We ran PBEsol rigid separation on the WC gate on 2.1-nm-thick HfO2 and 0.5-nm-thick SiO2 with a capping plane containing 1 Sc and an oxygen plane containing 3 C and found that its ideal work of adhesion is 7.47 J/m^2.